Computed values

An O atom (neighbours Zn at 1.96 Å (which has 4 O), In at 2.07 Å (4 O), In at 2.12 Å (6 O), Zn at 2.49 Å (4 O); 2.58 Å from the defect) at interstitial H (charge -1; as H on metal; nearest metals Zn at 1.7 Å, Zn at 1.8 Å, In at 2.1 Å, Zn at 3.1 Å and Zn at 3.7 Å) in amorphous oxide of In and Zn in the atomic ratio 1:2 was studied in LAK on r²SCAN geometries (remark: such values missed their lab check; a learned potential made the glass; usually not the lowest form at this charge), where its nuclear quadrupole coupling constant C_Q of ¹⁷O equals 4.54 MHz and its asymmetry parameter of the nuclear quadrupole interaction equals 0.18. Within HSE06 on r²SCAN geometries, an O atom (bonded to 2 In and 1 Zn; 3.64 Å from the defect) at an O vacancy holding one H (charge +1; as H on metal; the missing O was bonded to 2 Ga and 1 Zn; nearest metals Ga at 1.8 Å, Ga at 2.0 Å, Zn at 2.7 Å, Zn at 2.9 Å and Zn at 3.2 Å) in a-InGaZnO₄ (cooling rate 3 K/ps) (remark: such values missed their lab check; a learned potential made the glass) is found to have a nuclear quadrupole coupling constant C_Q of ¹⁷O of 4.93 MHz.